Crystal & Space group & Case & Functional & Remark & Result \\
\hline
tetragonal Ga$_2$Te$_3$ & I4$_1$md & - & r2SCAN and r2SCAN+rVV10 & signs depend on the cell's orientation & lattice contribution to the linear electro-optic coefficient r$_{33}$ -0.15 pm/V; lattice contribution to the linear electro-optic coefficient r$_{13}$ 0.12 pm/V; lattice contribution to the linear electro-optic coefficient r$_{51}$ -0.72 pm/V \\
tetragonal VN & I4$_1$md & conduction-band electrons & HSE06 with spin–orbit coupling & - & peak thermoelectric power factor per relaxation time at room temperature 22 ×10¹⁰ W/(m K² s); peak thermoelectric power factor per relaxation time at 600 K 73 ×10¹⁰ W/(m K² s); peak thermoelectric power factor per relaxation time at 900 K 120 ×10¹⁰ W/(m K² s) \\
cubic Cu$_3$AsO$_4$ & P-43m & - & r2SCAN with spin–orbit coupling & The undoped crystal's own electrons and holes change the coefficient by 10 μV/K or more up to 10²¹ per cm³ at 300 K, up to 10²¹ at 600 K and up to 10²¹ at 900 K, and the second set's often at heavier doping and lower temperature too. Those values, of which some even have their sign reversed, hang on the overlap, and on giving electrons and holes the same relaxation time. r2SCAN can close a real gap. HSE06 gives these bands a gap of 0.36 eV & undoped Seebeck coefficient at room temperature 7 μV/K; undoped Seebeck coefficient at 600 K -8 μV/K; undoped Seebeck coefficient at 900 K -24 μV/K \\
monoclinic PbZnP$_2$O$_7$ & P2$_1$/c & - & DFT (r2SCAN) & - & electron–LO-phonon coupling constant α$_e$ 4.63; electron polaron binding energy E$_p$ 219 meV; electron polaron effective mass 3.7 mₑ; average LO phonon energy 44 meV \\